First-principles data

| compound | symmetry | case | functional | remark | lattice thermal conductivity at 200 K [W/(m K)] | lattice thermal conductivity at 400 K [W/(m K)] | lattice thermal conductivity at 600 K [W/(m K)] |
|---|---|---|---|---|---|---|---|
| C | Fd-3m, cubic | point defect Ca_C, charge state 0, 1×10²⁰ defects per cm³ | HSE06 (partly with r2SCAN force constants) + T-matrix and Boltzmann transport | the same calculation in r2SCAN missed its lab check; rough, as its electronic state depends on the k-points | 1040 | 461 | 395 |